With PBEsol, we obtain for an ordered alloy formed by replacing 1 out of every 2 Al atoms with B in AlN (space group #186) (wurtzite, charge-neutral AlBN2 supercell, space group P3m1, B occupying entire (0001) planes, uniaxial tension along [0001], other stress components relaxed) (remark: not checked against measurements; earlier instabilities weren't tested) an ideal tensile strength (ITS, first local maximum in true stress) of 55.5 GPa, an engineering strain at the peak of the tensile stress–strain curve of 15 % and a solute-induced relative change in the host's ideal strength in tension of 35.2 %.

With r2SCAN, we obtain for B at an interstitial site in the Σ9(114)[1-10] symmetric tilt grain boundary of bcc W (boron at an areal density of one atom per 0.21 nm² of interface, tensile loading normal to the interface at 0 K, no transverse strain allowed, 34-site bicrystal with a minimum width of 4.5 Å and interfaces 13 Å apart) (remark: not checked against measurements; usually a few % past an instability) a σ_ideal (peak normal tensile stress) of 45.7 GPa.

Calculations on MoSi2 (space group I4/mmm) (C11b structure, in tension along [101], other stresses relaxed) with r2SCAN (remark: this method missed its lab check; in r2SCAN an instability sets in before the peak) yield an ideal tensile strength (ITS, first local maximum in true stress) of 37.5 GPa and a ratio of theoretical strength to Young's modulus (σth/E) of 0.075.

With r2SCAN, we obtain for the Σ = 5 (210) symmetric tilt boundary about [001] in fcc aluminum decorated with substitutional mercury (mercury at an areal density of one atom per 0.18 nm² of interface, tensile loading normal to the interface at 0 K, no transverse strain allowed, 32-site bicrystal with a minimum width of 4.0 Å and interfaces 15 Å apart) (remark: not checked against measurements; usually a few % past an instability) a σ_ideal (peak normal tensile stress) of 6.6 GPa.

With RPBE, we obtain for TiN (space group #225) (relaxed [100] tensile loading at a fixed hydrostatic pressure of 4 GPa, with the pressurized crystal as the stress and strain reference) (remark: not checked against measurements; in r2SCAN an instability sets in before the peak) an ideal tensile strength (ITS, first local maximum in true stress) of 31.4 GPa and an engineering strain at the peak of the tensile stress–strain curve of 15 %.

Calculations on the Σ3 (111)[1-10] symmetric tilt grain boundary in CsCl-type NiAl (32-site bicrystal supercell, smallest width 4.0 Å, 14 Å between boundaries, stretched along the boundary normal at 0 K with lateral dimensions fixed, 450 eV energy cutoff) with r2SCAN (remark: not checked against measurements; usually a few % past an instability) yield a σ_ideal (peak normal tensile stress) of 25.2 GPa.

With RPBE, we obtain for an ordered alloy with Pb on 1 of 16 Ge sites in Ge (space group Fd-3m) (neutral Ge15Pb cell of symmetry F-43m, in tension along [111], other stresses relaxed) (remark: not checked against measurements; earlier instabilities weren't tested) an ideal tensile strength (ITS, first local maximum in true stress) of 8.96 GPa, an engineering strain at the peak of the tensile stress–strain curve of 15 % and a solute-induced relative change in the host's ideal strength in tension of -17.8 %.

Calculations on CoSi2 (space group #225) (C1 (fluorite) structure, hydrostatic pressure held at 4 GPa, pulled along [111] with the remaining stresses relaxed to that hydrostatic state, stress and strain zeroed after pressurization) with RPBE (remark: not checked against measurements; in r2SCAN an instability sets in before the peak) yield an ideal tensile strength (ITS, first local maximum in true stress) of 33.5 GPa and an engineering strain at the peak of the tensile stress–strain curve of 30 %.

Calculations on O inserted interstitially at a Σ3 symmetric tilt grain boundary in BCC Mo (boundary plane (111), tilt axis [1-10]) (oxygen at an areal density of one atom per 0.17 nm² of interface, tensile loading normal to the interface at 0 K, no transverse strain allowed, 30-site bicrystal with a minimum width of 4.5 Å and interfaces 14 Å apart) with r2SCAN (remark: not checked against measurements; usually a few % past an instability) yield a σ_ideal (peak normal tensile stress) of 21.3 GPa.

Calculations on RuAl (space group #221) ([110] tensile deformation with full transverse and shear relaxation) with RPBE (remark: the same calculation in r2SCAN missed its lab check; in r2SCAN an instability sets in before the peak) yield an ideal tensile strength (ITS, first local maximum in true stress) of 32.9 GPa.

With r2SCAN, we obtain for the Σ = 5 (210) symmetric tilt boundary about [001] in fcc iridium decorated with substitutional thorium (thorium at an areal density of one atom per 0.17 nm² of interface, tensile loading normal to the interface at 0 K, no transverse strain allowed, 30-site bicrystal with a minimum width of 3.9 Å and interfaces 13 Å apart) (remark: not checked against measurements; usually a few % past an instability) a σ_ideal (peak normal tensile stress) of 23.6 GPa.

With PBEsol, we obtain for Ru (space group #194) (relaxed [2-1-10] tensile loading at a fixed hydrostatic pressure of 8 GPa, with the pressurized crystal as the stress and strain reference) (remark: not checked against measurements) an ideal tensile strength (ITS, first local maximum in true stress) of 35.0 GPa and an engineering strain at the peak of the tensile stress–strain curve of 12.5 %.

Calculations on Ta (space group #229) ([210] tensile deformation with full transverse and shear relaxation) with RPBE (remark: the same calculation in r2SCAN missed its lab check) yield an ideal tensile strength (ITS, first local maximum in true stress) of 15.3 GPa.

With PBEsol, we obtain for MoP (space group #187) (WC-type, uniaxial tension along [10-10], other stress components relaxed) (remark: the same calculation in r2SCAN missed its lab check) an ideal tensile strength (ITS, first local maximum in true stress) of 31.3 GPa.

With r2SCAN, we obtain for InP (space group #216) (relaxed [100] tensile loading at a fixed hydrostatic pressure of 8 GPa, with the pressurized crystal as the stress and strain reference) (remark: not checked against measurements; in r2SCAN an instability sets in before the peak) an ideal tensile strength (ITS, first local maximum in true stress) of 24.2 GPa and an engineering strain at the peak of the tensile stress–strain curve of 32.5 %.

Calculations on an ordered alloy formed by replacing 1 out of every 16 Si atoms with Bi in Si (space group #227) (cell formula Si15Bi, SG F-43m, charge 0, tensile axis [111], other σij = 0) with PBEsol (remark: not checked against measurements; earlier instabilities weren't tested) yield an ideal tensile strength (ITS, first local maximum in true stress) of 15.7 GPa, an engineering strain at the peak of the tensile stress–strain curve of 17.5 % and a solute-induced relative change in the host's ideal strength in tension of -22.5 %.